Calculated properties

gas-phase reaction Zr(MeCp)I3 → Zr(MeCp)I2 + I by a collision-limit estimate on CCSD(T)//PBE0-D3(BJ) (remark: not checked against measurements) -> upper-bound log10 k(p→∞) at 200 °C, with k in s⁻¹ -17.6, upper-bound log10 k(p→∞) at 300 °C, with k in s⁻¹ -11.5, upper-bound log10 k(p→∞) at 400 °C, with k in s⁻¹ -7.2
the gas-phase reaction CBr3 → CBr2 + Br by a collision-limit estimate on PBE0-D3(BJ) (remark: not checked against measurements) -> upper-bound log10 k(p→∞) at 200 °C, with k in s⁻¹ -10.7, upper-bound log10 k(p→∞) at 300 °C, with k in s⁻¹ -6.0, upper-bound log10 k(p→∞) at 400 °C, with k in s⁻¹ -2.7
gas-phase reaction Lu(NEtMe)3 → Lu(NEtMe)2 + NEtMe by a collision-limit estimate on PBE0-D3(BJ) (remark: not checked against measurements) -> upper-bound log10 k(p→∞) at 200 °C, with k in s⁻¹ -15.6, upper-bound log10 k(p→∞) at 300 °C, with k in s⁻¹ -9.2, upper-bound log10 k(p→∞) at 400 °C, with k in s⁻¹ -4.7
gas-phase reaction Ru(CO)4(OH2) → Ru(CO)3(OH2) + CO by a collision-limit estimate on PBE0-D3(BJ) (remark: not checked against measurements) -> upper-bound log10 k(p→∞) at 200 °C, with k in s⁻¹ 5.3, upper-bound log10 k(p→∞) at 300 °C, with k in s⁻¹ 7.5, upper-bound log10 k(p→∞) at 400 °C, with k in s⁻¹ 9.0
gas-phase reaction AlCl3(PH3) → AlCl3 + PH3 by a collision-limit estimate on ωB97M-V//PBE0-D3(BJ) (remark: not checked against measurements) -> upper-bound log10 k(p→∞) at 200 °C, with k in s⁻¹ 9.1, upper-bound log10 k(p→∞) at 300 °C, with k in s⁻¹ 10.5, upper-bound log10 k(p→∞) at 400 °C, with k in s⁻¹ 11.5